Calculated properties

With HISS, we obtain for LaCuS2 (lanthanum copper sulfide) (space group P3m1) (remark: without LO-TO splitting) a highest-frequency Γ mode without LO–TO splitting of 319 cm-1.

Calculations on Y2AgF8 (yttrium silver fluoride) (space group C2/m) (same cell size and shape as La2AgF8) with r2SCAN meta-GGA (remark: without LO-TO splitting) yield a highest-frequency Γ mode without LO–TO splitting of 408 cm-1.

With PET-OMat-S (machine-learned potential), we obtain for the Ta-Cu-In compound TaCu2In (space group Fm-3m) (+2% (110) biaxial strain) (remark: without LO-TO splitting) a highest-frequency Γ mode without LO–TO splitting of 181 cm-1.

Calculations on the Mo-Rh compound MoRh2 (space group P63/mmc) with DFT (PBEsol) (remark: without LO-TO splitting) yield a highest-frequency Γ mode without LO–TO splitting of 238 cm-1.

With r2SCAN meta-GGA, we obtain for the Ti-Co-Cu compound TiCo4Cu3 (space group I4/mmm) (remark: doubtful; without LO-TO splitting) a highest-frequency Γ mode without LO–TO splitting of 307 cm-1.

With vdW-DF3-opt1, we obtain for SrGe2Bi (space group P4/mmm) (remark: without LO-TO splitting) a highest-frequency Γ mode without LO–TO splitting of 159 cm-1.

With DFT-LDA, we obtain for SrBr2 (strontium bromide) (space group Fm-3m) (same cell size and shape as BaBr2) (remark: without LO-TO splitting) a highest-frequency Γ mode without LO–TO splitting of 94 cm-1.

With HSE06 hybrid DFT, we obtain for the Fe-Cd-Ag compound FeCd2Ag (space group P4/mmm) (under biaxial strain of +3% in the (001) plane, other dimensions fixed) (remark: without LO-TO splitting) a highest-frequency Γ mode without LO–TO splitting of 157 cm-1.